DFT results

We ran r2SCAN+rVV10 on Au2CeCl6 (C2/c) and found that its centroid of the occupied Cl 3p PDOS (E$_F$ = 0) is -3.02 eV.
When hexagonal Ni$_{12}$Ho$_2$As$_7$ (P-6) is calculated with r²SCAN, the centroid of the occupied As 4p PDOS (E$_F$ = 0) is -5.07 eV.
When orthorhombic La$_3$As$_2$Te (Immm) is calculated with r2SCAN+rVV10, the centroid of the occupied As 4p PDOS (E$_F$ = 0) is -2.45 eV, the occupation n_5s per Te atom is 1.6, the centroid of the occupied Te 5s PDOS (E$_F$ = 0) is -11.99 eV, the occupation n_5p per Te atom is 4.4 and the centroid of the occupied Te 5p PDOS (E$_F$ = 0) is -3.76 eV.
We ran r2SCAN+rVV10 on La4BiAsTe2 (P2/m) and found that its centroid of the occupied Te 5s PDOS (E$_F$ = 0) is -12.00 eV, its occupation n_5p per Te atom is 4.4 and its centroid of the occupied Te 5p PDOS (E$_F$ = 0) is -3.76 eV.
When tetragonal Bi$_3$GaHf$_2$ (P-4m2) is calculated with r²SCAN, the centroid of the occupied Bi 6s PDOS (E$_F$ = 0) is -11.06 eV, the occupation n_6p per Bi atom is 3.3 and the centroid of the occupied Bi 6p PDOS (E$_F$ = 0) is -2.83 eV.
We ran r²SCAN on tetragonal NbTiCu$_6$S$_8$ (P-4m2) and found that its centroid of the occupied S 3p PDOS (E$_F$ = 0) is -3.22 eV.
We ran r²SCAN on hexagonal BiCuYb (P6$_3$mc) and found that its centroid of the occupied Bi 6s PDOS (E$_F$ = 0) is -11.91 eV, its occupation n_6p per Bi atom is 3.7 and its centroid of the occupied Bi 6p PDOS (E$_F$ = 0) is -3.48 eV.
When rhombohedral Ti$_4$GeSe$_8$ (R-3m) is calculated with r²SCAN, the centroid of the occupied Se 4p PDOS (E$_F$ = 0) is -3.47 eV.
We ran r2SCAN+rVV10 on Nb2MoSe2S4 (Cm) and found that its centroid of the occupied S 3p PDOS (E$_F$ = 0) is -3.16 eV.
When monoclinic Sn$_3$Sb$_2$Se (P2$_1$/c) is calculated with r2SCAN+rVV10, the centroid of the occupied Sb 5p PDOS (E$_F$ = 0) is -3.14 eV, the occupation n_4p per Se atom is 4.5 and the centroid of the occupied Se 4p PDOS (E$_F$ = 0) is -3.36 eV.
When monoclinic BiY$_5$Se$_5$ (C2/m) is calculated with r2SCAN+rVV10, the centroid of the occupied Se 4p PDOS (E$_F$ = 0) is -4.35 eV.
When orthorhombic Bi$_2$GaIn$_6$ (Amm2) is calculated with r2SCAN+rVV10, the centroid of the occupied Ga 4p PDOS (E$_F$ = 0) is -3.71 eV, the occupation n_6s per Bi atom is 1.7, the centroid of the occupied Bi 6s PDOS (E$_F$ = 0) is -10.76 eV, the occupation n_6p per Bi atom is 3.1 and the centroid of the occupied Bi 6p PDOS (E$_F$ = 0) is -2.84 eV.
We ran r2SCAN+rVV10 on rhombohedral Y$_8$SiTe$_4$Se$_3$ (R-3m) and found that its centroid of the occupied Te 5p PDOS (E$_F$ = 0) is -4.18 eV, its occupation n_4p per Se atom is 4.6 and its centroid of the occupied Se 4p PDOS (E$_F$ = 0) is -5.25 eV.
When monoclinic Re$_2$U$_2$C$_3$ (C2/m) is calculated with r²SCAN, the centroid of the occupied C 2p PDOS (E$_F$ = 0) is -4.38 eV.
We ran r²SCAN on trigonal U$_2$PH$_2$S (P-3m1) and found that its centroid of the occupied H 1s PDOS (E$_F$ = 0) is -4.57 eV, its occupation n_3p per S atom is 4.4 and its centroid of the occupied S 3p PDOS (E$_F$ = 0) is -4.44 eV.
When rhombohedral TiCe$_3$Na$_3$S$_8$ (R-3m) is calculated with r²SCAN, the centroid of the occupied S 3p PDOS (E$_F$ = 0) is -3.19 eV.
We ran r2SCAN+rVV10 on monoclinic NiNb$_2$Se$_4$S$_2$ (C2/m) and found that its centroid of the occupied S 3p PDOS (E$_F$ = 0) is -3.54 eV.
We ran r²SCAN on La2Ni4BiAs3 (P-4m2) and found that its centroid of the occupied Bi 6s PDOS (E$_F$ = 0) is -11.62 eV, its occupation n_6p per Bi atom is 3.2, its centroid of the occupied Bi 6p PDOS (E$_F$ = 0) is -3.99 eV, its occupation n_4s per As atom is 1.6, its centroid of the occupied As 4s PDOS (E$_F$ = 0) is -11.58 eV and its occupation n_4p per As atom is 3.7.
We ran r2SCAN+rVV10 on monoclinic Bi$_3$La$_6$Te$_2$Se (C2/m) and found that its centroid of the occupied Se 4p PDOS (E$_F$ = 0) is -4.31 eV.
When K5BaZrAs4 (Cc) is calculated with r2SCAN+rVV10, the centroid of the occupied As 4s PDOS (E$_F$ = 0) is -9.07 eV, the occupation n_4p per As atom is 4.4 and the centroid of the occupied As 4p PDOS (E$_F$ = 0) is -0.94 eV.
We ran r2SCAN+rVV10 on monoclinic Y$_4$As$_2$TeSe (P2/m) and found that its centroid of the occupied Te 5s PDOS (E$_F$ = 0) is -12.74 eV, its occupation n_5p per Te atom is 4.5, its centroid of the occupied Te 5p PDOS (E$_F$ = 0) is -4.34 eV, its occupation n_4p per Se atom is 4.7 and its centroid of the occupied Se 4p PDOS (E$_F$ = 0) is -4.64 eV.
When orthorhombic La$_4$SrSb$_5$ (Immm) is calculated with r2SCAN+rVV10, the centroid of the occupied Sb 5p PDOS (E$_F$ = 0) is -1.13 eV.
When Ag2PbRuBr8 (P2/m) is calculated with r2SCAN+rVV10, the centroid of the occupied Ru 4d PDOS (E$_F$ = 0) is -2.74 eV, the occupation n_4p per Br atom is 5.3 and the centroid of the occupied Br 4p PDOS (E$_F$ = 0) is -2.79 eV.
When orthorhombic SnAu$_2$Te$_3$ (Imm2) is calculated with r2SCAN+rVV10, the centroid of the occupied Te 5s PDOS (E$_F$ = 0) is -12.07 eV, the occupation n_5p per Te atom is 4.3 and the centroid of the occupied Te 5p PDOS (E$_F$ = 0) is -3.61 eV.